Simulation summary

| formula | space group | system | theory | remark | result |
|---|---|---|---|---|---|
| BaO2Sr | R-3m | at 300 kelvin | r2SCAN | - | lattice contribution to the thermal conductivity 3.9 W m-1 K-1; phonon thermal conductivity of the isotopically pure crystal 4.0 W m-1 K-1; polycrystalline lattice thermal conductivity (100 nm grain size) 3.0 W m-1 K-1; thermal diffusivity α (lattice only) 2.0 mm²/s; ρc_v 1.99 MJ/(m³ K); anharmonic linewidth/frequency (heat-capacity-weighted, %) 4.7 |
| Bi2FeO6Zn | R3 | - | r2SCAN+U | - | mean vibrational frequency 275 cm-1; first-moment Debye temperature 527 K; largest frequency gap in the phonon band structure 19 cm-1; zero-point energy 51.1 meV per atom; specific isochoric heat capacity c_v at T = 298 K 0.331 J g⁻¹ K⁻¹ |
| H2MgO8Se2 | P21/c | - | r2SCAN | - | largest phonon frequency in the Brillouin zone 3218 cm-1; highest longitudinal-optic mode frequency at the Brillouin zone centre 3218 cm-1; mean vibrational frequency 603 cm-1; first-moment Debye temperature 1157 K; largest frequency gap in the phonon band structure 1807 cm-1; zero-point energy 112.1 meV per atom |
| La2O6SnZn | R-3 | - | r2SCAN | has imaginary modes | ε_∞ 4.57; index of refraction (n) 2.14; refractive index anisotropy (Δn) 0.091; reflectivity below the band gap 0.132; electronic part of the polarisability (α_el) 16.9 Å³ per formula unit; max. polar LO freq. 654 cm-1 |